DFT results

Calculations on a HfSnO4(010) slab (P21/m) (t_film = 6.9 Å) with DFT (PBEsol) yield a mean distance to the nearest neighbour of 1.988 Å, a distance between the film's outermost nuclei of 6.011 Å and a shortest distance between two atoms of 1.940 Å. With DFT (PBEsol), we obtain for the (100) surface of Fe2PtPd (I4/mmm) (5.7 Å film) a mean distance to the nearest neighbour of 2.595 Å, a distance between the film's outermost nuclei of 3.827 Å and a shortest distance between two atoms of 2.552 Å. With PBE+D3(BJ), we obtain for a free-standing 2D crystal of ordered In0.5Ga0.5Se0.5Te0.5 (P3m1) (2 layers thick) a mean distance to the nearest neighbour of 2.647 Å, a height between the outermost atoms of 13.34 Å and a mean spacing of the layers of 8.133 Å. Calculations on a HfMo(010) slab (Cmmm) (t_film = 9.8 Å) with DFT (PBE) yield a mean distance to the nearest neighbour of 2.762 Å, a distance between the film's outermost nuclei of 7.684 Å and a shortest distance between two atoms of 2.698 Å. Calculations on a MoSi2-type Ti2Pd(100) slab (I4/mmm) (t_film = 7.7 Å) with DFT (PBEsol) yield a mean distance to the nearest neighbour of 2.666 Å, a distance between the film's outermost nuclei of 6.035 Å and a shortest distance between two atoms of 2.637 Å. Calculations on a CrMo3C2N2(11-20) slab (P-6m2) (t_film = 5.6 Å) with DFT (PBEsol) (remark: doubtful) yield a mean distance to the nearest neighbour of 2.002 Å, a distance between the film's outermost nuclei of 4.153 Å and a shortest distance between two atoms of 1.871 Å. With DFT (PBE), we obtain for an ordered In0.5Ga0.5As0.5Sb0.5(010) slab (Pmm2) (t_film = 11.0 Å) a mean distance to the nearest neighbour of 2.635 Å, a distance between the film's outermost nuclei of 9.746 Å and a shortest distance between two atoms of 2.507 Å. With DFT (PBEsol), we obtain for the (010) surface of TiMo3CN (Imm2) (6.4 Å film) a mean distance to the nearest neighbour of 2.035 Å, a distance between the film's outermost nuclei of 4.551 Å and a shortest distance between two atoms of 1.985 Å. Calculations on a β-cobalt(001) slab (t_film = 5.2 Å) with DFT (PBEsol) yield a mean distance to the nearest neighbour of 2.431 Å, a distance between the film's outermost nuclei of 3.396 Å and a shortest distance between two atoms of 2.431 Å. Calculations on a free-standing 2D crystal of ordered HfS0.75Se1.25 (Cm) (1 layer thick) with PBE+D3(BJ) yield a mean distance to the nearest neighbour of 2.588 Å, a height between the outermost atoms of 3.318 Å, a lattice constant a of 3.695 Å and a lattice constant b of 12.73 Å. With DFT-LDA, we obtain for a CoFe(110) slab (Pm-3m) (t_film = 3.9 Å) a mean distance to the nearest neighbour of 2.304 Å, a distance between the film's outermost nuclei of 1.968 Å and a shortest distance between two atoms of 2.304 Å. Calculations on a BaHfZn2(110) slab (P4/mmm) (t_film = 7.5 Å) with DFT (PBE) yield a mean distance to the nearest neighbour of 2.950 Å, a distance between the film's outermost nuclei of 6.338 Å and a shortest distance between two atoms of 2.754 Å. With DFT (PBEsol), we obtain for the (11-20) surface of MgGeN2 (P3m1) (6.4 Å film) a mean distance to the nearest neighbour of 1.849 Å, a distance between the film's outermost nuclei of 5.238 Å and a shortest distance between two atoms of 1.731 Å. Calculations on a free-standing 2D crystal of AlGa2N3 (Fmm2) (3 layers thick) with r2SCAN+rVV10 yield a mean distance to the nearest neighbour of 1.811 Å, a height between the outermost atoms of 5.914 Å and a mean spacing of the layers of 2.940 Å. Calculations on the (11-20) surface of IrCo (R-3m) (6.5 Å film) with DFT-LDA yield a mean distance to the nearest neighbour of 2.459 Å, a distance between the film's outermost nuclei of 5.060 Å and a shortest distance between two atoms of 2.416 Å. With DFT (PBEsol), we obtain for the (100) surface of CoNi2Si6 (I4/mmm) (7.6 Å film) a mean distance to the nearest neighbour of 2.303 Å, a distance between the film's outermost nuclei of 5.780 Å and a shortest distance between two atoms of 2.257 Å. Calculations on an AgCuAl2(110) slab (P4mm) (t_film = 4.0 Å) with DFT-LDA yield a mean distance to the nearest neighbour of 2.566 Å, a distance between the film's outermost nuclei of 2.117 Å and a shortest distance between two atoms of 2.448 Å. With DFT (PBE), we obtain for a LiSc2Ga2(100) slab (P4/mbm) (t_film = 6.9 Å) a mean distance to the nearest neighbour of 2.709 Å, a distance between the film's outermost nuclei of 5.405 Å and a shortest distance between two atoms of 2.642 Å. With DFT (PBEsol), we obtain for a CsCl-type LiPb(110) slab (t_film = 9.9 Å) a mean distance to the nearest neighbour of 3.019 Å, a distance between the film's outermost nuclei of 7.724 Å and a shortest distance between two atoms of 2.986 Å. Calculations on a Tl2CO(11-20) slab (P3m1) (t_film = 7.7 Å) with DFT (PBE) yield a mean distance to the nearest neighbour of 2.247 Å, a distance between the film's outermost nuclei of 6.515 Å and a shortest distance between two atoms of 2.222 Å. With PBE+D3(BJ), we obtain for a free-standing 2D crystal of ordered HfTe1.5S1.5 (Pm) (1 layer thick) a mean distance to the nearest neighbour of 2.562 Å, a height between the outermost atoms of 6.500 Å, a lattice constant a of 3.677 Å and a lattice constant b of 5.863 Å. Calculations on an ordered AlAs0.5Sb0.5(010) slab (Cm) (t_film = 13.2 Å) with DFT (PBEsol) yield a mean distance to the nearest neighbour of 2.624 Å, a distance between the film's outermost nuclei of 11.14 Å and a shortest distance between two atoms of 2.545 Å. Calculations on the (10-10) facet of molybdenum mononitride (MoN) (P63/mmc) (t_film = 12.4 Å) with DFT (PBE) yield a mean distance to the nearest neighbour of 2.133 Å, a distance between the film's outermost nuclei of 11.33 Å and a shortest distance between two atoms of 2.096 Å. With DFT (PBEsol), we obtain for a rutile-type palladium(II) fluoride(100) slab (t_film = 12.0 Å) a mean distance to the nearest neighbour of 2.090 Å, a distance between the film's outermost nuclei of 11.59 Å and a shortest distance between two atoms of 2.072 Å.